Computed values

Sn3Co2 (R-3c, #167) | BEEF-vdW (remark: doubtful: it includes the strain energy of another functional's geometry) | total energy with respect to the P63/mmc structure: 18.09 meV per atom
Au3Co (Pm-3m, #221) | DFT (LDA) (remark: not the ground state; doubtful) | magnetic moment: 0.42 μ_B/atom
Al4AgNi2 (R-3m, #166) | DFT (r2SCAN) | density of states within about 0.2 eV of the Fermi energy: 0.400 states/eV per atom
Ag3Pt2Sc2Hf (Amm2, #38), under 5 GPa | r²SCAN+SOC | density of states within about 0.2 eV of the Fermi energy: 0.514 states/eV per atom
Nb2Li3S11 (C2/c, #15) | DFT-PBEsol | electron band mass: 1.33 m_e
Pb5SnZnTe7 (R3m) | hybrid DFT (HSE06) | calculated bandgap energy: 0.64 eV
TaAg3 (Fm-3m) | hybrid DFT (HSE06) | bulk modulus B0: 145 GPa
PtTaSi (Pnma, #62) | DFT (LDA) | density of states within about 0.4 eV of the Fermi energy: 0.521 states/eV per atom